- Mg2Pd3P in R-3m: r²SCAN free-carrier plasma energy without interband screening 5.19 eV, minimum unscreened plasma energy over polarizations 4.44 eV, lowest plasmon excitation energy 13.23 eV, localized surface plasmon resonance quality factor −ε1/ε2 at 633 nm 0.47, solar-weighted absorptance of an optically thick sample 41 %, daylight transmittance of a 10 nm film 30 %
- Zn9Ni2Ca in I41/amd: r²SCAN ε1 at 633 nm -9.8, imaginary part of the dielectric function at 633 nm 21
- Ba2Pd3P in Pmm2: r²SCAN reflectance at 450 nm 43 %, reflectance at 550 nm 47 %, reflectance at 633 nm 43 %, reflectance at 650 nm 42 %
- Fr3CeP2O8 in P-3m1: r2SCAN+U saturation magnetization 0.043 T
- BaZnIn in P63/mmc: r²SCAN average Bader volume per Ba atom 29.4 Å3, average Bader volume per Zn atom 27.6 Å3, average Bader volume per In atom 36.4 Å3
- Ir2TiHfY in I-4m2: r²SCAN ε1 at 633 nm 0.22, imaginary part of the dielectric function at 633 nm 18
- Sn2AlCa2 in C2/m: r²SCAN avg. Im ε_inter for λ from 800 to 2500 nm 23
- Na3La2SmS6 in C2/m: r2SCAN+rVV10 electron effective mass mn* (density of states) 1.4 m_0, effective density of states in the conduction band at 300 K 4.2e+19 cm⁻³, CB1–CB2 separation 0.32 eV, hole effective mass mh* 1.6 m_0, valence band DOS mass 4.8 m_0, 300 K effective density of valence-band states NV 2.6e+20 cm⁻³
- Ni6Lu3Si2 in Im-3m: r²SCAN ratio of absorption cross-section to particle volume for a small sphere suspended in water at wavelengths of 400 to 700 nm 18 μm²/μm³, ratio of absorption cross-section to particle volume for a small sphere suspended in water at wavelengths of 700 to 1350 nm 3.9 μm²/μm³
- Mo2LaRbO8 in P4/nnc: r²SCAN Rb 4p PDOS per atom integrated over occupied states 6.0, DOS-weighted average of E − E_VBM over occupied Rb 4p states -8.45 eV, La 5d PDOS per atom integrated over occupied states 1.0, DOS-weighted average of E − E_VBM over occupied La 5d states -2.72 eV, La 4f PDOS per atom integrated over occupied states 0.2, DOS-weighted average of E − E_VBM over occupied La 4f states -1.69 eV
- LiNpMo2O8 in C2: r²SCAN electron effective mass mn* (density of states) 4.3 m_0, effective density of states in the conduction band at 300 K 2.2e+20 cm⁻³, energy distance to the next-lowest conduction band with the same spin orientation 0.12 eV, hole effective mass mh* 13 m_0, valence band DOS mass 9.6 m_0, 300 K effective density of valence-band states NV 7.5e+20 cm⁻³
- Ni3Y2Ge in P63/mmc: r²SCAN average Bader volume per Y atom 14.6 Å3, average Bader volume per Ni atom 15.8 Å3, average Bader volume per Ge atom 18.6 Å3